Computed values

Ag16MgBe7Ge8S32 in I-4
functional: r²SCANh
average volume per atom: 20.0 Å³ per atom

As2Bi4S3 in P-3m1, trigonal
functional: r²SCAN+rVV10
E_form: -0.21 eV per atom